Simulation summary

Compound; System; Functional; Remark; Weight of the assigned motion in the band [%]
hydrogen-terminated diamond (111) surface with one H on each surface C; "band of the rock of CH3 bonded to N (the highest in wavenumber of 4 such; 3 modes per cell) at the reacting site after the step C-H* + Hf(NMe2)4 → C-Hf(NMe2)3* + HNMe2, 0.9 nm² cell"; r2SCAN+rVV10; the product may have lower forms; 63